Formula & Case & Theory & Remark & Result \\
\hline
W in place of Ni at the interface of NiSi(001) on Si(001) & 1.12×10¹⁴ per cm² & r2SCAN & a lone dopant may differ; an idealized interface; this method failed its lab check & electron barrier 0.60 eV; hole barrier 0.18 eV \\
perovskite Ti3AlC(100) grown on PbFCl-type BaHCl(001) & - & r²SCAN+rVV10 & - & shortest distance across 2.51 Å; interface dipole 0.22 eV \\
Hg0.375Mg0.625Te/Zn0.25Cd0.75Te on Zn0.25Cd0.75Te(001) & - & HSE06 + SOC & - & electron barrier from the first layer into the second 0.103 eV; hole barrier from the first layer into the second -0.180 eV; calculated first layer's gap 1.452 eV; calculated second layer's gap 1.375 eV \\
trigonal La2O3(0001) grown on cubic NaBr(110) & - & r²SCAN+rVV10 & - & work of separation 0.50 J/m²; shortest distance across 2.26 Å; interface dipole 0.23 eV \\
TaV2 on ZnTe(001) & - & r²SCAN with HSE06 band edges & this method failed its lab check & electron barrier 1.59 eV; hole barrier 0.37 eV \\
litharge-type PbO(001)/Ru(0001) interface & - & r²SCAN+rVV10 & - & spacing 2.59 Å \\
B in place of Si at the interface of NiSi(100) on Si(111) & 1.3×10¹⁴ per cm² & HSE06 & a nearly equal site gives another shift; the contact is strongly strained; the reference site may not be converged; an idealized interface; the same calculation in r2SCAN failed its lab check & segregation energy (from the interior of Si) -0.78 eV; segregation energy (from the interior of NiSi) -1.31 eV; partition energy (inside NiSi less inside Si) 0.53 eV \\
F-43m GaP(110) on F-43m BN(110) & - & r²SCAN+rVV10 with HSE06 band edges & - & valence offset (film less substrate) 1.62 eV; conduction offset (film less substrate) -1.96 eV \\
interstitial Cu at the AlN/GaN(0001) interface & 2D concentration of 2.85×10¹⁴ atoms per cm² & HSE06 & - & segregation energy (from the interior of GaN) 0.18 eV; segregation energy (from the interior of AlN) -0.53 eV; partition energy (inside AlN less inside GaN) 0.71 eV \\
P21/m TaSe3(10-1) on R-3m LaSb5O12(10-11) & - & r²SCAN+rVV10 & - & shortest distance across 1.71 Å; interface dipole -1.66 eV \\
substitutional Te on Ge or Si sites at the Si0.5Ge0.5/Ge(001) interface & 2D concentration of 0.78×10¹⁴ atoms per cm² & r2SCAN & the alloy is an ordered stand-in & segregation energy (from the interior of Ge) -0.16 eV; segregation energy (from the interior of Si0.5Ge0.5) 0.11 eV \\
NaTl-type LiGa(111) deposited on antifluorite K2Te(111) & - & r²SCAN+rVV10 with HSE06 band edges & this method failed a lab check: a barrier's change between two metals on one substrate & electron barrier 0.94 eV; hole barrier 1.84 eV \\